According to DFT-r2SCAN, Sc₂SbTe (P6₃/mmc, #194) has a magnetization M of 0.0 Bohr magnetons per atom. According to DFT-r2SCAN, rock-salt YP (Fm3̄m, #225) has a magnetization M of 0.0 Bohr magnetons per atom. According to DFT-r2SCAN, HP-LaPdSn has a magnetization M of 0.0 Bohr magnetons per atom. At the r²SCAN+rVV10 level, YBi3Se6 (R-3) shows a magnetization M of 0.0 Bohr magnetons per atom. At the DFT-r2SCAN level, Sc₆As₅Se (C2/m, #12) shows a magnetization M of 0.0 Bohr magnetons per atom. According to DFT-r2SCAN, Sm₂MgCu₂ (P4/mbm, #127) (remark: 4f moments left out) has a magnetization M of 0.0 Bohr magnetons per atom. According to r²SCAN+U, FeAsO₄ (Imma, #74) has a magnetization M of 0.0 Bohr magnetons per atom. At the DFT-HSE06 level, Sr₅Ga₆O₁₄ (P2₁/c, #14) shows a magnetization M of 0.0 Bohr magnetons per atom. According to DFT-r2SCAN, scheelite-type RbTcO₄ has a magnetization M of 0.0 Bohr magnetons per atom. At the DFT-r2SCAN level, PrCoBN (P4/nmm) (remark: 4f moments left out) shows a magnetization M of 0.0 Bohr magnetons per atom. At the DFT-PBEsol level, Ti2NbSb (P4/mmm) shows a magnetization M of 0.0 Bohr magnetons per atom. At the DFT-r2SCAN level, alpha-VIr (Cmmm) (remark: the magnetic order is undecided) shows a magnetization M of 0.0 Bohr magnetons per atom. According to DFT-r2SCAN, BaMg₂Sn₂ (P4/nmm, #129) has a magnetization M of 0.0 Bohr magnetons per atom. According to r²SCAN+U, Ca₂Ti₃O₈ (C2/m, #12) has a magnetization M of 0.0 Bohr magnetons per atom. According to DFT-r2SCAN, SrHgAl (Imm2, #44) has a magnetization M of 0.0 Bohr magnetons per atom. According to optB86b-vdW, ThHg₂ (P6₃/mmc, #194) has a magnetization M of 0.0 Bohr magnetons per atom.